RPBE predicts that a normal Si-Si bond in the near-interface region of SiO2 on (001)-oriented Si (model 3) (1.6 Å into the Si from interface 1, total charge 0, reaction: Si-Si + HF → Si-F + H-Si) (remark: one path at one site in one model; an end point may not be fully relaxed; not checked against measurements) has an initial-state energy on the reaction path, measured from the bare neutral site and isolated HF of 0.32 eV, a saddle-point energy relative to the neutral site and HF at infinite separation of 2.11 eV and a relative energy of the final state (zero: separated neutral site and HF gas molecule) of 0.31 eV. r²SCAN+rVV10 predicts that near-interface regular Zn–O bond, a-Al2O3 on a-InGaZn4O7 (0.2 Å into the amorphous Al2O3 from interface 1, total charge 0, reaction: among the atoms of Zn-O + HF, a step that breaks Zn-O, O-H, O-Al, Al-O, Al-O, Al-O, Al-O and F-H and forms Ga-O, O-Al, O-Al, O-Al, Al-O, Al-F, Al-O, Al-O, Al-O, Al-F, Al-O and O-H) (remark: one path at one site in one model; an end point may not be fully relaxed; the path dips below its start; not checked against measurements) has an initial-state energy on the reaction path, measured from the bare neutral site and isolated HF of 0.00 eV. HSE gives a regular Al-O bond near the interface of Al2O3 on Ga-terminated GaAs(001) (1.2 Å into the amorphous Al2O3 from interface 1, the upper cation-terminated (001) face of GaAs against Al2O3, total charge 0, reaction: Al-O + HF → Al-F + H-O) (remark: one path at one site in one model; the bonds that change differ from those named; may include a change elsewhere in the stack; the start is hardly a minimum; not checked against measurements) an initial-state energy on the reaction path, measured from the bare neutral site and isolated HF of 0.87 eV.